Computed values

chalcopyrite CdSiAs2 (I-42d), (110) surface, ending in As over CdSi, from the bulk band edges
functional: HSE06
electron affinity (EA): 3.9 eV
measured: CdSiAs2 (chalcopyrite, I-42d): electron affinity = 3.85 eV

iron trialuminide (P42/mnm), (101) slab, Fe-terminated, with Al beneath, from the bulk band edges
functional: HSE06
electron affinity (EA): 4.7 eV

Cu2HgSiSe4 (I-42m), (112) slab, Se-terminated, with Cu2HgSi beneath, from the bulk band edges
functional: HSE06
electron affinity (EA): 5.6 eV

stannite CuZn2GaS4, (110) slab, Zn2S2-terminated, with CuGaS2 beneath, from the bulk band edges
functional: HSE06
electron affinity (EA): 3.7 eV

Ba3Zn6Si4TeO20 (C2/m), (110) slab, terminated by O (out of ZnO), with Te, O, ZnO and O beneath, from the bulk band edges
functional: HSE06
electron affinity (EA): 2.0 eV

Er(OH)2Cl (P21/m), (100) slab, O-terminated, with H beneath, from the bulk band edges
functional: r2SCAN+rVV10
remark: 4f levels left out
electron affinity (EA): 2.2 eV

cubic double perovskite Ba2CaMoO6, (100) slab, CaMoO4-terminated, with O beneath, from the bulk band edges
functional: r2SCAN
electron affinity (EA): 3.2 eV

Cu2MgSiSe2S2 (Fmm2), (112) slab, MgSiSeS-terminated, with Cu2SeS beneath, from the bulk band edges
functional: r2SCAN
electron affinity (EA): 3.7 eV

C12H8Ca2O6 (P21/c), (011) surface, ending in HO (out of CHO) over H (out of CH), Ca, O, HO, H and O, from the bulk band edges
functional: r2SCAN+rVV10
electron affinity (EA): 3.0 eV

BiScS3 (P21/m), (10-2) slab, terminated by S (out of ScS), with BiS, Sc (out of ScS) and S beneath, from the bulk band edges
functional: r2SCAN+rVV10
electron affinity (EA): 4.8 eV

monoclinic Gd2MoO6, (100) slab, O-terminated, with O and Gd beneath, from the bulk band edges
functional: HSE06
electron affinity (EA): 3.3 eV

Sc2O2(SeO3) (P21/c), (100) surface, ending in O over Se, from the bulk band edges
functional: r2SCAN
electron affinity (EA): 2.2 eV

Ba2InSn (P21/m), (001) surface, ending in Ba over Sn, from the bulk band edges
functional: HSE06
electron affinity (EA): 1.6 eV

MgSn2O3 (Pnma), (100) slab, O-terminated, with MgSn and Sn beneath, from the bulk band edges
functional: HSE06
electron affinity (EA): 3.4 eV

Ba2SrMoO6 (C2/m), (11-1) slab, O-terminated, with 2 Ba beneath, from the bulk band edges
functional: r2SCAN
electron affinity (EA): 1.7 eV

Ga-1212 (Sr2PrCu2GaO7), (310) slab, Cu-terminated, with Sr beneath, from the bulk band edges
functional: r2SCAN
remark: 4f levels left out
electron affinity (EA): 3.6 eV

Ba3Lu4O9 (R32), (0001) surface, ending in Lu over 3 O, from the bulk band edges
functional: r2SCAN
electron affinity (EA): -1.5 eV

Ni3Mo2O8(SeO3) (P-1), (010) slab, Ni3O8-terminated, with 2 Mo beneath, from the bulk band edges
functional: HSE06
electron affinity (EA): 3.6 eV

CuPt-ordered In2AsP (R3m), (01-18) slab, In2AsP-terminated, with In2AsP beneath, from the bulk band edges
functional: HSE06
electron affinity (EA): 4.5 eV

manganous ferrocyanide (P-31m), (10-11) slab, terminated by a half-occupied layer of N, with C, a half-occupied layer of N and MnC beneath, from the bulk band edges
functional: HSE06
electron affinity (EA): 4.6 eV

barium aluminum oxide (P212121), (101) slab, O-terminated, with 2 Al beneath, from the bulk band edges
functional: HSE06
electron affinity (EA): 1.9 eV

permanganate of potash (Pnma), (210) slab, O-terminated, with O and KMnO2 beneath, from the bulk band edges
functional: HSE06
electron affinity (EA): 5.6 eV

AgGaGeSe4 (I-4), (110) slab, AgGaSe2-terminated, with Se beneath, from the bulk band edges
functional: r2SCAN+rVV10
electron affinity (EA): 4.8 eV

AgBS2 (R3c), (11-20) slab, Ag-terminated, with AgS beneath, from the bulk band edges
functional: HSE06
electron affinity (EA): 2.6 eV